{"compound": "MgHg4SeTe4", "space_group": "R3m", "method": "DFT-PBEsol", "volume [Å³/atom]": 33.0}
{"compound": "TiSnPtSe6", "space_group": "P312", "method": "SCAN+rVV10", "formation energy [eV/atom]": -0.64}
{"compound": "HfZr3Pt2N2", "space_group": "P3m1", "method": "optB88-vdW", "remark": "doubtful: it includes the strain energy of another functional's geometry", "formation energy [eV/atom]": -1.35}
{"compound": "Ga3BP3As", "space_group": "Amm2", "method": "PET-OMat-S (machine-learned potential)", "shear modulus (Hill average) [GPa]": 53.63, "Young's modulus (Hill average) [GPa]": 132.7, "Poisson's ratio (Hill average)": 0.237, "Vickers hardness (empirical estimate) [GPa]": 8.098, "longitudinal speed of sound in a polycrystal [km/s]": 6.060, "transverse speed of sound in a polycrystal [km/s]": 3.559}
{"compound": "HfSn2S4Se2", "space_group": "Cm", "method": "HSE06+D3(BJ)", "calculated band gap [eV]": 1.12}
{"compound": "Zr2VAlN2", "space_group": "Imm2", "system": "using the Ti2VAlN2 cell parameters", "method": "hybrid DFT (HSE06)", "calculated band gap [eV]": 0.00}
{"compound": "Rb2CaThTe4", "space_group": "P2/m", "method": "MACE-MPA-0 (machine-learned potential)", "formation energy [eV/atom]": -1.37}
{"compound": "In4NPAs2", "space_group": "P3m1", "method": "r²SCAN+SOC", "density of states within about 0.2 eV of the Fermi level [states/eV per atom]": 0.077}
{"compound": "TiCuGeSi", "space_group": "P4/nmm", "method": "DFT (r2SCAN)", "phonon-limited resistivity at 300 K [μΩ cm]": 25.6}
{"compound": "In2H2I3Br", "space_group": "Fmm2", "method": "MS1", "hole mass (harmonic mean over directions) [m_e]": 0.455}
{"compound": "ordered In0.5Al0.5Sb", "space_group": "P-4m2", "measured": "In0.5Al0.5Sb (alloy, F-43m): hole mobility 80 cm²/(V s) (298 K); In0.5Al0.5Sb (alloy, F-43m): hole mobility 80 cm²/(V s) (298 K, p-type)", "method": "PBEsol on HSE06 bands+SOC", "hole mobility at 300 K (in the basal plane) [cm²/(V s)]": 685.8, "hole mobility at 300 K (along c) [cm²/(V s)]": 508.3, "hole mobility at 300 K (in the strained plane, on average) [cm²/(V s)]": 685.8, "hole mobility at 300 K (normal to the strained plane) [cm²/(V s)]": 508.3}
{"compound": "SnSi3O8", "space_group": "P2/m", "method": "PET-OMAD-S (machine-learned potential)", "remark": "without LO-TO splitting", "highest zone-center phonon frequency [cm-1]": 919}
{"compound": "TaPt2", "space_group": "Immm", "method": "hybrid DFT (HSE06)", "remark": "doubtful: it includes the strain energy of another functional's geometry", "energy relative to the I4/mmm structure [meV/atom]": 40.61}
{"compound": "YOs2GeAs", "space_group": "I4mm", "method": "HSE03", "remark": "without LO-TO splitting", "highest zone-center phonon frequency [cm-1]": 299}
{"compound": "Au6As2O6SeS", "space_group": "R3", "method": "HISS+SOC", "volume [Å³/atom]": 19.3}
{"compound": "Ru2CuAl", "space_group": "Fm-3m", "method": "DFT-PBEsol", "remark": "without LO-TO splitting", "highest zone-center phonon frequency [cm-1]": 339}
{"compound": "SrCdS2O8", "space_group": "R-3", "method": "hybrid DFT (HSE06)", "calculated smallest direct gap [eV]": 6.686}
{"compound": "MnAl2", "space_group": "P4/mmm", "method": "DFT (LDA)", "density of states within about 0.2 eV of the Fermi level [states/eV per atom]": 0.674, "mean Fermi velocity [10⁵ m/s]": 3.219, "spin polarisation near the Fermi level [%]": 6.38, "largest spin moment on one atom [μB]": 1.280}
{"compound": "Au3Hg2In3Te8", "space_group": "P-4", "method": "DFT (r2SCAN)", "remark": "without LO-TO splitting", "highest zone-center phonon frequency [cm-1]": 165}
{"compound": "YScInN3", "space_group": "P3m1", "method": "SCAN", "calculated smallest direct gap [eV]": 2.414}
{"compound": "In3GaSbAs3", "space_group": "Amm2", "system": "+1.2% biaxial strain in the (100) plane", "method": "hybrid DFT (HSE06)", "volume [Å³/atom]": 29.0}
{"compound": "Pt3Zn", "space_group": "P-6m2", "method": "DFT-PBEsol", "phonon-limited resistivity at 300 K [μΩ cm]": 9.1}
{"compound": "Hf2Zr2S3Se5", "space_group": "P3m1", "system": "+1.5% biaxial strain in the (0001) plane", "method": "rev-vdW-DF2", "energy relative to the unstrained cell [meV/atom]": 4.909, "mean in-plane stress, positive in tension [GPa]": 2.143}
{"compound": "RhPt2Ge2", "space_group": "P-3m1", "method": "SevenNet-l3i5 (machine-learned potential)", "remark": "doubtful: the cell is unstable against strain in DFT", "elastic constant C11 [GPa]": 115.0, "elastic constant C12 [GPa]": 92.43, "elastic constant C13 [GPa]": 128.3, "elastic constant C33 [GPa]": 188.5, "elastic constant C44 [GPa]": -44.43}
{"compound": "ScPt2Zn3", "space_group": "P6/mmm", "method": "DFT-PBEsol", "bulk modulus [GPa]": 149}
{"compound": "Zr2AuGa", "space_group": "Pmmm", "method": "hybrid DFT (HSE06)", "formation energy [eV/atom]": -0.54}
{"compound": "TaZrC", "space_group": "P3m1", "system": "using the HfZrC cell parameters", "method": "DFT (r2SCAN)", "resistivity times mean free path, ρλ (in the basal plane) [10⁻¹⁶ Ω m²]": 10.20, "resistivity times mean free path, ρλ (along c) [10⁻¹⁶ Ω m²]": 8.245}
{"compound": "BaNi2Pb2O7", "space_group": "I4/mmm", "method": "r²SCAN+rVV10", "remark": "not the ground state", "density of states within about 0.4 eV of the Fermi level [states/eV per atom]": 0.170, "spin polarisation near the Fermi level [%]": 40.18, "largest spin moment on one atom [μB]": 1.691}
{"compound": "AgAuCuSbS4", "space_group": "P222", "method": "hybrid DFT (HSE06)", "calculated smallest direct gap [eV]": 1.980, "hole mass (harmonic mean over directions) [m_e]": 0.830}
{"compound": "zinc telluride", "space_group": "R-3m", "measured": "ZnTe (cubic, F-43m): thermal conductivity 0.18 W/(cm K) (300 K)", "method": "rev-vdW-DF2", "remark": "doubtful: two programs disagree under rev-vdW-DF2", "lattice thermal conductivity along the c axis at 300 K [W/(m K)]": 0.907}
{"compound": "BaInSb", "space_group": "Cmc21", "method": "DFT (r2SCAN)", "remark": "doubtful", "static dielectric constant": 17.2}
{"compound": "Pb3ZnS3Se", "space_group": "P3m1", "method": "DFT (LDA)", "volume [Å³/atom]": 28.3}